First-principles data

the reactant complex of the gas-phase protolysis WBr5 + (CH3)3CNH2 → W((CH3)3CNH)Br4 + HBr, doublet by ωB97X-D3(BJ) → r(H–Br) for the bond made in the reaction 2.75 Å, H-Br Mayer bond order (bond formed by the reaction) 0.00
the transition state of the gas-phase protolysis WHBr4 + H2 → WH2Br3 + HBr, doublet path by ωB97X-V → bond-forming H···Br distance 1.65 Å, Mayer bond index for the forming H-Br bond 0.52